{"compound": "Fe₅Si₃", "space_group": "Im3̄m", "method": "r²SCAN", "nearest-neighbour spacing d(Fe–Fe) [angstrom]": 2.38, "Fe–Si nearest-neighbor distance [angstrom]": 2.38}
{"compound": "CuGa₂Ni", "space_group": "Pnma", "method": "r²SCAN", "Cu–Ga nearest-neighbor distance [angstrom]": 2.43, "Ni–Ga nearest-neighbor distance [angstrom]": 2.47}
{"compound": "TlInSnBr4", "space_group": "Cmcm", "method": "r2SCAN+rVV10", "Sn–Br nearest-neighbor distance [angstrom]": 2.85, "In–Br nearest-neighbor distance [angstrom]": 2.86, "Tl–Br nearest-neighbor distance [angstrom]": 3.08}
{"compound": "B₁₀Er₃Ni₁₉", "space_group": "C2/m", "method": "r²SCAN", "nearest-neighbour spacing d(B–B) [angstrom]": 1.80, "Ni–B nearest-neighbor distance [angstrom]": 2.02, "Er–Ni nearest-neighbor distance [angstrom]": 2.74, "Er–B nearest-neighbor distance [angstrom]": 2.75}
{"compound": "BaLaPd₂Sb₂", "space_group": "P3̄m1", "method": "r2SCAN+rVV10", "Pd–Sb nearest-neighbor distance [angstrom]": 2.65, "La–Pd nearest-neighbor distance [angstrom]": 3.34, "Ba–Sb nearest-neighbor distance [angstrom]": 3.58}
{"compound": "Ta3NbFe2", "space_group": "P4/mmm", "method": "r²SCAN", "Ta–Fe nearest-neighbor distance [angstrom]": 2.68, "Ta–Nb nearest-neighbor distance [angstrom]": 2.83}
{"compound": "MnYZn₁₁", "space_group": "C2/m", "method": "r²SCAN", "nearest-neighbour spacing d(Zn–Zn) [angstrom]": 2.55, "Mn–Zn nearest-neighbor distance [angstrom]": 2.56, "Y–Zn nearest-neighbor distance [angstrom]": 3.11}
{"compound": "Ba₉Ga₄", "space_group": "I4/m", "method": "r²SCAN", "Ba–Ga nearest-neighbor distance [angstrom]": 3.40}
{"compound": "Ba₂CoO₆Ti", "space_group": "C2/m", "method": "r2SCAN+U", "Ti–O nearest-neighbor distance [angstrom]": 1.84, "Co–O nearest-neighbor distance [angstrom]": 1.85, "Ba–O nearest-neighbor distance [angstrom]": 2.84}
{"compound": "PuRb₃Te₆U₂", "space_group": "C2/m", "method": "r2SCAN+rVV10", "U–Te nearest-neighbor distance [angstrom]": 3.17, "Pu–Te nearest-neighbor distance [angstrom]": 3.18, "Rb–Te nearest-neighbor distance [angstrom]": 3.63}
{"compound": "Mg₃Sc₄Th", "space_group": "P4/mmm", "method": "r²SCAN", "Sc–Mg nearest-neighbor distance [angstrom]": 3.10, "Th–Sc nearest-neighbor distance [angstrom]": 3.36}
{"compound": "CoLa₃Sr", "space_group": "Cmmm", "method": "r²SCAN", "La–Co nearest-neighbor distance [angstrom]": 2.74, "nearest-neighbour spacing d(Sr–Sr) [angstrom]": 3.98}